First-principles data

We ran r2SCAN meta-GGA on In3Ga3PAs5 (R3) (-0.5% uniaxial strain along [0001]) and found that its mean ε_trans is 0.115 %.
When Cd1 Se1 Te2 Zn2 (P3m1) (+0.75% axial strain in the [11-20] direction) is calculated with HSE06 hybrid DFT, the mean ε_trans is -0.202 %.
We ran r2SCAN meta-GGA on Cu3AuSn6 (R-3m) (-1% uniaxial strain along [0001]) and found that its mean ε_trans is 0.353 %.
When Mo2Co (I4/mcm) (-0.75% uniaxial strain along [110]) is calculated with r2SCAN meta-GGA, the mean ε_trans is 0.256 %.
We ran DFT (PBEsol) on Co1 Ge1 Ti1 (P-62m) (+0.8% axial strain in the [0001] direction) and found that its mean ε_trans is -0.281 %.
We ran r2SCAN meta-GGA on C8 Nb3 Si5 (P3m1) (+2.4% axial strain in the [1-100] direction) and found that its mean ε_trans is -0.494 %.
When C1 Mo2 N3 Ta2 (P3m1) (+0.5% axial strain in the [0001] direction) is calculated with r2SCAN meta-GGA, the mean ε_trans is -0.120 %.
We ran DFT (PBEsol) on Fe6 Ga1 Ta1 (P4/mmm) (-1.5% axial strain in the [001] direction) and found that its mean ε_trans is 0.595 %.
When Ba4Ta2O9 (P63/m) (+2.4% uniaxial strain along [1-100]) is calculated with HSE06 hybrid DFT, the mean ε_trans is -0.851 %.
We ran r2SCAN meta-GGA on VNi (P4/mmm) (+1% uniaxial strain along [001]) and found that its mean ε_trans is -0.293 %.
We ran HSE06 hybrid DFT on Rb2TiBrCl5 (I4mm) (+2.25% uniaxial strain along [110]) and found that its mean ε_trans is -0.718 %.
When Ni3Ga (I4/mmm) (-0.75% uniaxial strain along [110]) is calculated with r2SCAN meta-GGA, the mean ε_trans is 0.288 %.
We ran r2SCAN meta-GGA on TaW4MoAs6 (P3m1) (+1.6% uniaxial strain along [0001]) and found that its mean ε_trans is -0.938 %.
We ran DFT (PBEsol) on In1 Mn2 Rh3 (P4/mmm) (+1.6% axial strain in the [001] direction) and found that its mean ε_trans is -0.590 %.
When Mg1 Na1 Sb1 (P4/nmm) (-2% axial strain in the [110] direction) is calculated with DFT (PBEsol), the mean ε_trans is 0.648 %.
We ran r2SCAN meta-GGA on Al1 Pd6 Ta1 (P4/mmm) (+1% axial strain in the [001] direction) and found that its mean ε_trans is -0.340 %.
When S3 Sn2 Te1 (P3m1) (-3% axial strain in the [1-100] direction) is calculated with rev-vdW-DF2, the mean ε_trans is 1.050 %.
When Ca5 Ir3 S12 (P-62m) (+0.8% axial strain in the [1-100] direction) is calculated with r2SCAN meta-GGA, the mean ε_trans is -0.287 %.
We ran r2SCAN meta-GGA on hexagonal Mn3Ge (P63/mmc) (+0.75% uniaxial strain along [0001]) and found that its mean ε_trans is -0.140 %.
We ran r2SCAN meta-GGA on palmierite-type strontium orthovanadate (+0.75% axial strain in the [1-100] direction) and found that its mean ε_trans is -0.194 %.
When Mo7 Ta1 (P4/mmm) (-1.6% axial strain in the [110] direction) is calculated with r2SCAN meta-GGA, the mean ε_trans is 0.388 %.
When Ir2 O6 Sr1 (P-31m) (+2.25% axial strain in the [0001] direction) is calculated with r2SCAN meta-GGA, the mean ε_trans is -0.391 %.
We ran r2SCAN meta-GGA on Pd2AuAgSn4 (P-3m1) (+0.5% uniaxial strain along [0001]) and found that its mean ε_trans is -0.169 %.
We ran HSE06 hybrid DFT on Ga1 I4 Na3 (I4/mmm) (-1.5% axial strain in the [110] direction) and found that its mean ε_trans is 0.257 %.